{"compound": "Cl substituting for Al at the (101)[010] symmetric tilt grain boundary in θ-CuAl2", "system": "most stable site, one solute atom per 0.92 nm²", "method": "r²SCAN", "remark": "a lower structure of the clean boundary exists", "solute-to-nearest-Al distance for the Cl solute [Å]": 2.38, "solute-to-nearest-Cu distance for the Cl solute [Å]": 2.95, "q_Bader of the Cl solute [e]": -1.00, "V_Voronoi of the Cl solute [Å³]": 19.5}